{"compound": "NiCo₂Sc₃", "space_group": "#123", "method": "r²SCAN", "plasma frequency [eV]": 4.80, "rms Fermi velocity [×10⁵ m/s]": 6.19, "resistivity times mean free path [×10⁻¹⁶ Ω m²]": 13.6, "lowest plasma frequency [eV]": 4.46, "highest plasma frequency [eV]": 4.96, "resistivity times mean free path along best axis [×10⁻¹⁶ Ω m²]": 12.5}
{"compound": "Bi₄Rh₇S₄", "space_group": "#12", "method": "r²SCAN", "plasma frequency [eV]": 2.17, "rms Fermi velocity [×10⁵ m/s]": 2.53, "resistivity times mean free path [×10⁻¹⁶ Ω m²]": 29.0, "lowest plasma frequency [eV]": 1.89, "highest plasma frequency [eV]": 2.41, "resistivity times mean free path along best axis [×10⁻¹⁶ Ω m²]": 24.1}